- Al$_{4}$ZrTiO$_{10}$ (#38): hybrid DFT (HSE06) (remark: without LO-TO splitting) highest optical phonon frequency at Γ 884 1/cm
- CaMn$_{2}$O$_{8}$ (#164): PET-OMat-S+D3(BJ) (machine-learned potential) (remark: without LO-TO splitting) highest optical phonon frequency at Γ 1005 1/cm
- CuAgGa$_{2}$Br$_{8}$ (#5), at 6 GPa: DFT (PBEsol) (remark: without LO-TO splitting) highest optical phonon frequency at Γ 288 1/cm
- TiRuFeAl (I-4m2): vdW-DF-cx electronic DOS in a window of about ±0.4 eV centered on the Fermi energy 0.954 states/eV per atom, spin polarisation near the Fermi level -40.10 %, maximum local spin moment 0.714 μ_B
- Ni2AuCd (P4/mmm): DFT (r2SCAN) (remark: doubtful: the average over energy may be far from the value at the Fermi level itself, and can even change the other way) electronic DOS in a window of about ±0.2 eV centered on the Fermi energy 0.899 states/eV per atom
- Sr2IrZnC (P4/mmm): MACE-MPA-0 (machine-learned potential) lowest q = 0 optical phonon frequency ν$_{opt}$ (minus sign if imaginary) 40.53 1/cm
- ZrMn$_{2}$S$_{6}$ (#164): rVV10 heat of formation -1.0 eV/atom
- FeB (#63), +6.75% shear strain between [100] and [001]: BEEF-vdW net magnetic moment μ 0.8 Bohr magnetons per atom [experimental value: unstrained FeB (FeB type, Pnma): saturation moment per atom = 0.56 μB (bulk magnetic measurements)]